transition state of the gas-phase ligand exchange Co(EtCp)2 + AlH3 → CoH(EtCp) + AlH2(EtCp), doublet spin state, step 2 of the 2-step pathway by ωB97X-D3(BJ) -> summed atomic spin populations Σρ_spin of the reactant 1 fragment 0.92
dissociation of adsorbed H2 into 2 H adatoms on Mo(110) with N(CH3)2 preadsorbed at 4.5 nm⁻², periodic surface cell of 1.12 square nanometres by harmonic transition-state theory on RPBE//rev-vdW-DF2 (remark: the layer rearranges into a higher form than its reference, and a lower one may exist; any barrier to entering the layer is left out; no saddle, as the path falls straight to the products) -> log10(sr) at 300 °C, with sr the reactive sticking coefficient without blocking by the layer -3.9
hydrogen-terminated Si0.5Ge0.5 (100)-(2×1) with singly capped dimer atoms, modified by adding 2.4 × 10¹⁴ cm⁻² of HCl, recoil ejection of Cl from the surface, T = 0 K, cell area A = 1.22 nm², outward recoil ⊥ surface, outermost Cl bound to 1 surface Si by r²SCAN+rVV10 on r²SCAN geometries (remark: not checked against measurements) -> energy cost of removing a neutral chlorine atom with all atomic positions fixed 4.53 eV
a-InGaO (In:Ga = 1:5), Ga atom (bonded to 4 O; to 5 O without the defect; 2.59 Å from the defect) at an O vacancy (charge 0; the missing O was bonded to 3 Ga; nearest metals Ga at 1.9 Å, Ga at 2.2 Å, Ga at 2.4 Å, Ga at 2.6 Å and Ga at 3.9 Å) by HSE06 on r²SCAN geometries (remark: such values missed their lab check; a learned potential made the glass; the sign means little, as η is near 1) -> ⁷¹Ga QCC (C_Q) 23.9 MHz
alpha-quartz SiO2 [P3_221, #154], osmium-on-silicon substitution, charge -1, spin 3/2, about C2 symmetry, nucleus: Si with 4 O at 1.60 to 1.62 Å, 3.03 Å from the atom with the most spin, mean of 2 alike by DD-PBE0 on HSE06 geometries -> N↑ − N↓ in the atom's Voronoi cell 0.005 electrons
amorphous In-Ga-Zn oxide (In:Ga:Zn = 2:3:1), O atom (neighbours Ga at 1.80 Å (which has 5 O), In at 2.03 Å (6 O), In at 2.11 Å (6 O); 3.92 Å from the defect) at an O vacancy (charge 0; the missing O was bonded to 1 In, 1 Ga and 2 Zn; nearest metals Ga at 1.3 Å, Zn at 1.8 Å, Zn at 1.9 Å, In at 2.4 Å and In at 3.3 Å) by r²SCAN (remark: such values missed their lab check; a learned potential made the glass; the sign means little, as η is near 1) -> ¹⁷O NMR quadrupolar coupling parameter C_Q 3.76 MHz, EFG asymmetry parameter η 0.82
monoclinic (P21/c) Hf0.5Zr0.5O2 with Y on 6.25% of the cation sites and Ta on 6.25% of the cation sites, clamped to the polar phase's (001) plane at +2% biaxial strain, in its own lowest orientation, one quasi-random Hf14Zr14Y2Ta2O64 cell by r²SCAN+rVV10 (remark: not checked against measurements) -> total energy relative to the ferroelectric orthorhombic (Pca2_1) film -63.8 meV per formula unit
initially bare Ag(111), after adsorbing 4.6 Br per nm², reaction HBr(g) → Br(surface) + 1/2 H2(g), 0.86 nm² cell by RPBE//r²SCAN+rVV10 (remark: r2SCAN+rVV10 missed its lab check) -> mean reaction energy between zero coverage and this coverage -0.69 eV